Calculated properties

compound & space group & system & method & remark & result & observed \\
\hline
W4GaAlC2 & P-6m2 & - & DFT-PBE & - & density of states within about 0.2 eV of the Fermi level 0.558 states/eV per atom & - \\
hcp copper & - & +1.6% biaxial strain in the (0001) plane & MEAM (force field) & - & energy relative to the unstrained cell 4.938 meV/atom; mean in-plane stress, positive in tension 3.976 GPa & - \\
Ba₂TiSnO₆ & Fm3̄m, No. 225 & - & vdW-DF-C09 & - & volume 13.5 Å³ per atom & - \\
wurtzite indium nitride & - & +3% uniaxial strain along [0001] & GFN1-xTB (tight binding) & - & energy relative to the unstrained cell 4.848 meV/atom; uniaxial stress, positive in tension 3.006 GPa & - \\
hafnium silicate (HfSiO₄) & F4̄3m, No. 216 & - & GW (G0W0@PBE) & - & calculated band gap 7.00 eV & HfSiO4 (amorphous): band gap 6.0 eV \\
Sn3C2Ge & P63mc & +3% biaxial strain in the (11-20) plane & PET-OMAD-S (machine-learned potential) & - & energy relative to the unstrained cell 14.72 meV/atom; mean in-plane stress, positive in tension 3.912 GPa & - \\
ScY2AlO6 & R3 & - & DFT-PBE & doubtful & hole mass (harmonic mean over directions) 1.894 m_e & - \\
MgTiS₃ & P4mm, No. 99 & - & r²SCAN+D3(BJ) & doubtful & hole mass (harmonic mean over directions) 0.852 m_e & - \\